* alpha-quartz SiO2 (P3221), C on O's site next to interstitial K, net spin 2 μB at charge +1 and 1 μB at charge 0, in a metastable form at charge 0: HSE06 + one-dimensional multiphonon theory (remark: the carrier changes its orbital on the way; from an extrapolated curve; other routes probably dominate; such values missed their lab check badly, and real capture can be far faster) direct multiphonon capture cross-section at 300 K (electron capture at charge +1) 8.1e-24 cm², direct multiphonon capture cross-section at 150 K (electron capture at charge +1) 1.8e-24 cm², direct multiphonon capture cross-section at 450 K (electron capture at charge +1) 6.3e-23 cm², direct multiphonon capture coefficient at 300 K (electron capture at charge +1) 1.3e-16 cm³/s, activation energy of the capture cross-section near 300 K (electron capture at charge +1) 0.10 eV
* monoclinic Ga2O3, Mo_{Ga} defect, 4-fold O-coordinated Ga site, mean distance 1.84 Å, total magnetic moment 0 μB for q = +3 and 1 μB for q = +2, metastable configuration for q = +2: HSE06 + one-dimensional multiphonon theory (remark: the host also self-traps holes; the repulsion is overstated; such values missed their lab check badly, and real capture can be far faster) direct multiphonon capture cross-section at 300 K (hole capture at charge +2) 1.4e-24 cm², direct multiphonon capture cross-section at 450 K (hole capture at charge +2) 3e-23 cm², direct multiphonon capture coefficient at 300 K (hole capture at charge +2) 8.7e-18 cm³/s
* 4H-SiC, Y_{Si} defect, quasi-cubic Si site, spin moment 0 μB in charge state +1 and 1 μB in charge state 0: r²SCAN + one-dimensional multiphonon theory with HSE06 coupling (remark: the spin is unsure; may be a broken-symmetry spin state; one charge would lose its carrier to a band; such values missed their lab check badly, and real capture can be far faster) direct multiphonon capture cross-section at 300 K (hole capture at charge 0) 1.6e-15 cm²
* wurtzite GaN (#186), Sc_{Ga}-F_{N}, total magnetization (μB): 0 for q = +2, 1 for q = +1: HISS + one-dimensional multiphonon theory with HSE06 coupling (remark: one charge is never the lowest (negative U); one vibration describes it poorly; from an extrapolated curve; such values missed their lab check badly, and real capture can be far faster) direct multiphonon capture cross-section at 300 K (electron capture at charge +2) 1.5e-13 cm²
* zinc-blende InP (F-43m), As on In's site, net spin 0 μB at charge +2 and 1 μB at charge +1: r²SCAN + one-dimensional multiphonon theory with HSE06 coupling (remark: from an extrapolated curve; other routes probably dominate; such values missed their lab check badly, and real capture can be far faster) direct multiphonon capture cross-section at 300 K (electron capture at charge +2) 1.1e-15 cm²
* diamond cubic Si, C_{i}-Zn_{Si}, total magnetic moment 0 μB for q = 0 and 1 μB for q = -1, metastable configuration at q = 0: HSE06 + one-dimensional multiphonon theory (remark: the same atoms are lower as another defect; other routes probably dominate; such values missed their lab check badly, and real capture can be far faster) direct multiphonon capture cross-section at 300 K (electron capture at charge 0) 7.3e-23 cm², direct multiphonon capture cross-section at 150 K (electron capture at charge 0) 1.4e-24 cm², direct multiphonon capture cross-section at 450 K (electron capture at charge 0) 1.5e-21 cm², direct multiphonon capture coefficient at 300 K (electron capture at charge 0) 1.5e-15 cm³/s, activation energy of the capture cross-section near 300 K (electron capture at charge 0) 0.18 eV
* monoclinic HfO2 (P21/c), interstitial Fe, net spin 2 μB at charge 0 and 1 μB at charge -1: HSE06 + one-dimensional multiphonon theory (remark: such values missed their lab check badly, and real capture can be far faster) direct multiphonon capture cross-section at 300 K (electron capture at charge 0) 1.6e-16 cm², direct multiphonon capture cross-section at 150 K (electron capture at charge 0) 1.4e-16 cm², direct multiphonon capture cross-section at 450 K (electron capture at charge 0) 1.6e-16 cm², direct multiphonon capture coefficient at 300 K (electron capture at charge 0) 1.5e-09 cm³/s, activation energy of the capture cross-section near 300 K (electron capture at charge 0) 0.00 eV
* θ-Al2O3 (#12), N_{O} defect, 3-fold Al-coordinated O site, mean distance 1.79 Å, total magnetic moment 1 μB for q = 0 and 0 μB for q = -1, metastable configuration for q = -1: HISS + one-dimensional multiphonon theory with HSE06 coupling (remark: other routes probably dominate; such values missed their lab check badly, and real capture can be far faster) direct multiphonon capture cross-section at 300 K (hole capture at charge -1) 6.9e-22 cm²
* cubic Y2O3 (#206), vanadium-on-Y substitution, Y site with O coordination number 6 and average bond distance 2.28 Å, supercell moment 1 μB for charge +1, 2 μB for charge 0: HSE06 + one-dimensional multiphonon theory (remark: a real capture probably passes through an excited state; other routes probably dominate; depends on where the coupling is taken; such values missed their lab check badly, and real capture can be far faster) direct multiphonon capture cross-section at 300 K (electron capture at charge +1) 2.7e-18 cm², direct multiphonon capture cross-section at 150 K (electron capture at charge +1) 1.5e-18 cm², direct multiphonon capture cross-section at 450 K (electron capture at charge +1) 1.1e-17 cm², direct multiphonon capture coefficient at 300 K (electron capture at charge +1) 4.5e-11 cm³/s, activation energy of the capture cross-section near 300 K (electron capture at charge +1) 0.06 eV
* hafnon (HfSiO4), B_{Si} defect, total magnetization (μB): 2 for q = +1, 1 for q = 0: r²SCAN + one-dimensional multiphonon theory with HSE06 coupling (remark: the same atoms are lower as another defect; one charge would lose its carrier to a band; from an extrapolated curve; such values missed their lab check badly, and real capture can be far faster) direct multiphonon capture cross-section at 300 K (hole capture at charge 0) 3.1e-18 cm²
* monoclinic ZrO2 (P21/c), Se on O's site, on the O site with 3 Zr neighbours at a mean 2.09 Å, net spin 0 μB at charge +4 and 1 μB at charge +3, in a metastable form at charge +4: HSE06 + one-dimensional multiphonon theory (remark: it has rearranged away from the named sites; one charge is never the lowest (negative U); the host also self-traps holes; the repulsion is overstated; such values missed their lab check badly, and real capture can be far faster) direct multiphonon capture cross-section at 300 K (hole capture at charge +3) 1.3e-21 cm², direct multiphonon capture cross-section at 150 K (hole capture at charge +3) 1.8e-23 cm², direct multiphonon capture cross-section at 450 K (hole capture at charge +3) 9.6e-21 cm², direct multiphonon capture coefficient at 300 K (hole capture at charge +3) 8.6e-15 cm³/s, activation energy of the capture cross-section near 300 K (hole capture at charge +3) 0.14 eV
* HfZrO4 (#7), Au_{Hf} defect, total magnetization (μB): 1 for q = -2, 0 for q = -3: r²SCAN + one-dimensional multiphonon theory with HSE06 coupling (remark: it has rearranged away from the named sites; one vibration describes it poorly; the host also self-traps holes; other routes probably dominate; depends on where the coupling is taken; such values missed their lab check badly, and real capture can be far faster) direct multiphonon capture cross-section at 300 K (hole capture at charge -3) 1.3e-17 cm²
* bromellite (BeO), B_{Be} defect, total magnetization (μB): 1 for q = 0, 0 for q = -1: r²SCAN + one-dimensional multiphonon theory with HSE06 coupling (remark: one charge is never the lowest (negative U); such values missed their lab check badly, and real capture can be far faster) direct multiphonon capture cross-section at 300 K (electron capture at charge 0) 9.7e-15 cm²